Computed values

GGA-PBEsol predicts that the band of the antisymmetric N-H stretch of weakly hydrogen-bonded NH2 bonded to Si (7 modes per cell) at the reacting site before the step N-H* + HfI4 → N-HfI3* + HI on β-Si3N4(0001) with 6.0 NH2 and 6.0 NH per nm² (1.5 nm² cell) (remark: not checked against measurements; rough, from few k-points) has an IR intensity per cell summed over both in-plane directions of 250 km/mol.

r2SCAN+rVV10 gives a freestanding HfO$_2$ membrane with (010) faces and 6 cation layers, derived from the polar oIII polymorph (Pca2_1) (polar axis c, 2×1 cell, bare, doped with 1 Ti for Hf per 53 Å² cell, dopants in the outermost cation layer at the face with the higher vacuum level before doping) (remark: not checked against measurements) a mean bond-vector displacement upon doping in cation plane 1, counted from the undoped film's higher-vacuum-level face of 0.10 Å, a mean bond-vector displacement upon doping in cation plane 2, counted from the undoped film's higher-vacuum-level face of 0.04 Å, a mean bond-vector displacement upon doping in cation plane 3, counted from the undoped film's higher-vacuum-level face of 0.01 Å, a mean bond-vector displacement upon doping in cation plane 4, counted from the undoped film's higher-vacuum-level face of 0.00 Å, a mean bond-vector displacement upon doping in cation plane 5, counted from the undoped film's higher-vacuum-level face of 0.00 Å and a mean bond-vector displacement upon doping in cation plane 6, counted from the undoped film's higher-vacuum-level face of 0.00 Å.

r²SCAN predicts that H interstitial in 4:1:1 (In:Ga:Sn) amorphous In-Ga-Sn oxide (+1 charge, hydroxyl H on an O linked to Ga at 2.07 Å and In at 2.19, 2.29 Å, next O at 1.79 Å from H) (remark: a learned potential made the glass; this method's wavenumbers just missed their lab check) has an O-H stretching vibration wavenumber without anharmonic correction of 3491 cm-1, an oxygen–hydrogen bond length of 0.976 Å and a Q$_B$(H) of 0.60 e.

HSE predicts that a titanium–lithium defect pair ($\mathrm{Ti_{Al}}$–$\mathrm{Li_{Al}}$) in wurtzite AlN (charge -2, spin 1/2, about Cs symmetry, nucleus: Ti with 4 N at 1.86 to 2.16 Å, part of the defect and with the most spin) (remark: transition-metal guests' couplings missed their lab check; much of the isotropic part may be the PAW potential's error; the orbital term is left out, and may be large) has a smallest-magnitude principal value of the ⁴⁷Ti hyperfine tensor of 26.4 MHz, a principal value of A(⁴⁷Ti) with the second-largest magnitude of 27.0 MHz, a principal value of A(⁴⁷Ti) with the largest magnitude of 74.3 MHz and a core correction A$_{1c}$ to the isotropic ⁴⁷Ti HFCC of 54.9 MHz.

rev-vdW-DF2//r2SCAN+rVV10 predicts that the etch step *Zn + *OH + HCl(g) + H2O(g) → *Zn-Cl + H2O(g) + H2O(g) (HCl turning OH into H2O, with H2O as the proton's relay) on hydroxylated wurtzite ZnO(0001), with 5.6 bridging OH per nm² (1.08 nm² cell) (remark: not checked against measurements; other bonds change too; the polar slab has an unscreened field) has an E(adsorbed products) − E(separated reactants) of -3.24 eV.

LAK on r2SCAN geometries gives an In atom (bonded to 5 O; 3.64 Å from the defect) at an O vacancy (charge +2; the missing O was bonded to 2 In and 1 Ga; nearest metals Ga at 2.1 Å, In at 2.3 Å, In at 2.4 Å, In at 3.4 Å and In at 3.6 Å) in amorphous In-Ga-O with In:Ga = 2:1 (remark: such values missed their lab check, which had only other elements; a learned potential made the glass) a QCC C_Q for In-115 of -268 MHz.

r2SCAN+rVV10 gives the band of the O-H stretch of hydrogen-bonded OH bonded to Hf and Si (one mode per cell) at the reacting site before the step O-HfCl3* + MeNH2 → O-HfCl2(NHMe)* + HCl (earlier: HfCl4 binds at O-H and loses Cl as HCl) on hydroxylated (101) face of α-cristobalite SiO$_2$ with 4.9 OH nm⁻² present as single silanols (lateral cell size 1.6 nm²) (remark: such values missed their lab check in r2SCAN+rVV10) an ω$_{harm}$ of 3537 cm-1 and a harmonic wavenumber after deuteration (H → D) of 2576 cm-1.

r²SCAN gives an O atom (bonded to 3 Ga and 1 Zn; 2.84 Å from the defect) at an O vacancy holding one H (charge +1; as H on metal; the missing O was bonded to 2 Ga; nearest metals Ga at 1.8 Å, Ga at 2.4 Å, Zn at 2.7 Å, Ga at 2.9 Å and Zn at 3.0 Å) in non-crystalline In–Ga–Zn oxide with [In]:[Ga]:[Zn] = 1:4:1 (remark: not checked against measurements; a learned potential made the glass; without the cell's charged background, about 0.2 eV higher per unit of positive charge; with the core hole its sign may differ) an initial-state O 1s core-level binding energy shift relative to the O average in the defect-free film of -0.31 eV and an initial-state contribution to the O 1s binding energy shift, referenced to the same atom with no defect present of 0.32 eV.

PBEsol on HSE06 geometries gives a niobium–magnesium defect pair ($\mathrm{Nb_{Hf}}$–$\mathrm{Mg_{Hf}}$) in baddeleyite-type HfO$_2$ (charge -2, spin 1/2, about C1 symmetry, nucleus: Hf with 7 O at 2.06 to 2.27 Å, 3.28 Å from the atom with the most spin) (remark: hardly checked against measurements for such a metal; the isotropic part lacks core polarization) a ¹⁷⁷Hf isotropic hyperfine parameter a$_{iso}$ of 10.2 MHz and a dipolar ¹⁷⁷Hf hyperfine coupling constant T (A∥ = a$_{iso}$ + 2T) of 0.29 MHz.

rev-vdW-DF2 on r2SCAN+rVV10 geometries predicts that single Mn atom on free-standing graphene with a six-atom vacancy (one ring removed) whose 6 edge atoms are each terminated by one H (remark: the same calculation in r2SCAN+rVV10 missed its lab check; the highest hop lies on one face, not in the crossing) has a transition-state energy for penetration relative to the free atom of 0.77 eV and an energy change from an adatom on the pristine sheet to the transition state for crossing the sheet of 0.97 eV.

r²SCAN predicts that brittle cleavage parallel to the (111) crystallographic plane of InSb (space group F$\bar{4}$3m) (split across an interplanar gap of 2.84 Å, exposing indium on one face and antimony on the opposite face) has an unrelaxed E$_{sep}$ (opening δ = 1.05 Å) of 0.833 J m-2, an unrelaxed E$_{sep}$ (opening δ = 1.4 Å) of 1.100 J m-2, an unrelaxed E$_{sep}$ (opening δ = 1.9 Å) of 1.362 J m-2, an unrelaxed E$_{sep}$ (opening δ = 2.6 Å) of 1.542 J m-2 and an unrelaxed E$_{sep}$ (opening δ = 3.6 Å) of 1.603 J m-2.

HISS gives an N vacancy with added H near the interface of h-BN on monolayer MoS2 (1.8 Å into the h-BN from interface 1) (remark: one site in one model; a metastable level in HSE06; includes a wider rearrangement of the stack; its depth differs with its charge; the same calculation in HSE06 missed its lab check) a (+2/+1) charge transition level above the VBM of monolayer MoS$_2$ of 1.49 eV and a (+1/0) charge transition level above the VBM of monolayer MoS$_2$ of 0.71 eV.

r2SCAN+rVV10 gives one CO molecule in a-GeS$_2$ (lowest-energy site in one cell, centered 3.04 Å from the nearest atom of the pristine glass, shortest contact O–S 3.13 Å) (remark: not checked against measurements; a learned potential made the glass) an incorporation energy relative to the isolated gas species (negative if bound) of -0.15 eV and a zero-point energy correction to the solution energy of 0.03 eV.

LAK on r2SCAN geometries gives an In atom (bonded to 5 O; 3.28 Å from the defect) at interstitial H (charge +1; as a hydroxyl; nearest metals In at 2.6 Å, In at 2.8 Å, In at 2.9 Å, In at 2.9 Å and In at 3.1 Å) in amorphous In-Zn oxide (In:Zn = 5:1) (remark: such values missed their lab check, which had only other elements; a learned potential made the glass) a QCC C_Q for In-115 of 317 MHz.

r2SCAN+rVV10 predicts that Zr(NEtMe)4 adsorbed on a free monolayer of MoS2, with one top S in 16 missing (undissociated, 0.72 molecules/nm²) (remark: the gap nearly closes, so it's sensitive to the cell and method) has a shortest adsorbate-surface Zr(ads)···S(surf) contact (non-bonded) of 4.08 Å and a largest change in d(Zr–N) from the free to the adsorbed molecule of 0.019 Å.

HISS predicts that H_i in the interface region of Al$_2$O$_3$ on In-terminated InAs(001) (4.5 Å into the amorphous Al2O3 from interface 2, the lower cation-terminated (001) face of InAs against Al2O3, bonded to 1 O at charge +1, bonded to 2 Al at charge -1) (remark: one site in one model; one charge is only metastable; includes a wider rearrangement of the stack; not converged with the cell's size; its depth differs with its charge; the same calculation in HSE06 missed its lab check) has a thermodynamic charge transition level ε(+1/-1) referenced to the InAs valence band maximum of 2.15 eV.

rev-vdW-DF2 predicts that subsurface interstitial F under the Ni-terminated δ-Ni$_2$Si(100) surface (in the b < a < c setting, F surface density 1.9 atoms/nm², most stable site in the first 2.15 Å below the surface) has a F height above the topmost atoms of the clean surface of -1.67 Å, a shortest F–Si distance of 1.84 Å, a shortest F–Ni distance of 2.12 Å and a partial charge on F from Bader analysis of -0.86 e.

G0W0@ωB97X-D3(BJ)//ωB97X-D3(BJ) gives gaseous WCl2(NH2) (name: amidodichlorotungsten) (remark: not checked against measurements) an ionisation energy of occupied level 13, counted from the highest, degenerate levels grouped of 17.4 eV, an ionisation energy of occupied level 14, counted from the highest, degenerate levels grouped of 24.4 eV and an ionisation energy of occupied level 15, counted from the highest, degenerate levels grouped of 27.0 eV.

r2SCAN on PBEsol geometries gives randomly distributed substitutional Zn on Ta sites in Ta (space group Im$\bar{3}$m) (defect-to-lattice-site ratio 6.0:100) a Fermi-level DOS per atom of 1.1 states/(eV atom).

harmonic transition-state theory on r2SCAN+rVV10//rev-vdW-DF2 predicts that the reaction TiF4* → TiF3* + F* on Al-terminated γ-TiAl(110) precovered with 3.7 CH3CH(CH2)CH3 per nm² (simulation cell of 1.37 nm² in the surface plane) (remark: the same calculation in rev-vdW-DF2 missed its lab check on clean surfaces' barriers; the surface itself rearranges; may include a further rebuilding of the surface; any barrier to entering the layer is left out; the slab's lower magnetic state isn't used; may be too fast, as any rise to the separated fragments isn't counted) has a log10 of the reactive sticking coefficient at 300 °C, neglecting site blocking by the layer of 0.0.

TASK predicts that a Si vacancy near the nitrided SiO$_2$/4H-SiC interfaces on both polar faces (6.4 Å into the 4H-SiC from interface 2, the C face, (000-1), of 4H-SiC against nitrided SiO2, at a site bonded to 4 C) (remark: one site in one model; shallow levels aren't counted; the defect moves or rebonds away from this site) has a stable charge state at the VBM of 4H-SiC of 2 e and an equilibrium defect charge with E$_F$ aligned to the bottom of the conduction band of 4H-SiC of -4 e.

HSE06 + transition-state theory with r2SCAN prefactors gives oxygen vacancy in 3:1:1 amorphous In-Ga-Zn oxide (In:Ga:Zn cation ratio) (average of all samples) (remark: a learned potential made the glass; not checked against measurements) a log₁₀ D$_{eff}$ (cm² s⁻¹) at 100 °C, accounting for trapping in charge state 0, with the Fermi level at the conduction-band minimum of -19.7.

HSE06 on r2SCAN+rVV10 geometries predicts that polar orthorhombic (Pca21) Hf0.5Zr0.5O2 with Al on 6.25% of the cation sites and Ta on 6.25% of the cation sites (clamped to the polar phase's (001) plane at 0% biaxial strain, in its own lowest orientation, one quasi-random Hf14Zr14Al2Ta2O64 cell) (remark: not checked against measurements) has a HOMO energy relative to the polar Pca2_1 film, anion-aligned of 0.00 eV and a CBO with respect to the polar Pca21 film, aligned at the anions of 0.00 eV.

GGA-PBEsol gives a single Co adatom on the Cu(111) surface alloy with 25 at.% Zr in the outermost layer (remark: not checked against measurements; the adatom is metastable, as it's lower once it enters or rearranges the surface; functionals disagree on its spin; the added element's arrangement is assumed) an E$_a$ for hopping along the fast-diffusion direction of 0.375 eV and an activation energy for adatom exchange with a surface atom of 0.693 eV.

r2SCAN on HSE06 geometries gives osmium on the silicon site in 4H-SiC (4H polytype, charge -1, spin 1/2, on the hexagonal site of Si, about Cs symmetry, nucleus: Si with 4 C at 1.88 to 1.90 Å, 3.09 Å from the atom with the most spin, mean of 2 alike) (remark: the isotropic part lacks core polarization) a ²⁹Si a$_{iso}$ of -13.4 MHz and a ²⁹Si anisotropic hyperfine parameter b (with A∥ = a + 2b) of -0.94 MHz.

harmonic transition-state theory on rev-vdW-DF2 predicts that the reaction RhO(chd)* → Rh(chd)* + O* on Rh(100) (chd: 1,3-cyclohexadiene) (remark: this method missed its lab check on barriers) has a log10 k$_f$(200 °C) in s⁻¹ of 10.8, a log10 k$_f$(300 °C) in s⁻¹ of 11.2, a log10 k$_f$(400 °C) in s⁻¹ of 11.5 and a log10 of the backward rate constant in site⁻¹ s⁻¹ at 300 °C and unit coverages of 10.0.

HSE06+D3(BJ)//r2SCAN+rVV10 gives a single Hf adatom on clean α-Al$_2$O$_3$(0001) (remark: the same calculation in r2SCAN+rVV10 missed its lab check on metal adatoms; the adatom is metastable, as it's lower once it enters or rearranges the surface) a ΔE$_{ads}$ from the free atom (negative = exothermic) of -4.503 eV.

harmonic transition-state theory on r2SCAN+rVV10//rev-vdW-DF2 predicts that PFO* → PO* + F* on Pt(111) (remark: the same calculation in rev-vdW-DF2 missed its lab check on barriers) has a log10 k$_f$(200 °C) in s⁻¹ of 0.4, a log10 k$_f$(300 °C) in s⁻¹ of 2.7, a log10 k$_f$(400 °C) in s⁻¹ of 4.3 and a log10 of the backward rate constant in site⁻¹ s⁻¹ at 300 °C and unit coverages of 9.5.

rev-vdW-DF2 gives an ordered monolayer of the phosphonic acid C4H11O3P (R-PO(OH)2 → RPO3H* + ½ H2, R = butyl) on clean Pd(111) (remark: this kind of calculation missed its lab check; r2SCAN+rVV10's magnetism here may be an artefact) a surface coverage that minimizes the energy per molecule (out of 3.81, 4.36 and 5.09) of 3.81 molecules/nm².

r²SCAN gives a Ga atom (neighbours O at 1.83, 1.91, 1.94 and 2.23 Å; H at 1.63 Å; nearest metal In at 2.84 Å; 1.63 Å from the defect) at an O vacancy holding one H (charge -1; as H on metal; the missing O was bonded to 2 In, 1 Ga and 1 Zn; nearest metals Ga at 1.9 Å, Zn at 2.1 Å, In at 2.2 Å, In at 2.4 Å and In at 3.6 Å) in non-crystalline In–Ga–Zn oxide with [In]:[Ga]:[Zn] = 3:2:1 (remark: not checked against measurements; a learned potential made the glass; it may ionize in a larger cell; metals trap two of the electrons, and in HSE06 such forms are almost never as stable as charge +1; without the cell's charged background, about 0.2 eV higher per unit of positive charge; with the core hole its sign may differ) an initial-state Ga 1s core-level binding energy shift relative to the Ga average in the defect-free film of -0.08 eV and an initial-state contribution to the Ga 1s binding energy shift, referenced to the same atom with no defect present of -0.19 eV.

ωB97X-D3(BJ) predicts that the product complex of the gas-phase abstraction Sc(N(CH3)2)3 + O → Sc(CH3NCH2)(N(CH3)2)2 + OH (triplet spin state) has a carbon–hydrogen distance for the bond that the reaction cleaves of 4.35 Å, a Mayer bond order for the carbon–hydrogen bond that undergoes cleavage in the reaction of 0.00, a d(O–H) for the bond formed by the reaction of 0.96 Å and a MBO of the O–H bond that forms in the reaction of 0.96.

HSE06-D3(BJ) on r2SCAN+rVV10 geometries gives 1L-PtSe$_2$ on polar 1L-Al$_2$Se$_3$ (α-In$_2$Se$_3$ type) ((1×1)/(1×1) heterostructure, polar layer lattice-matched by strain, upon switching its polarization from away from to toward PtSe$_2$) (remark: not checked against measurements) an energy change per unit area of 1.07 meV Å⁻² and an ESP step change (top-side vacuum minus bottom-side vacuum) of 4.026 V.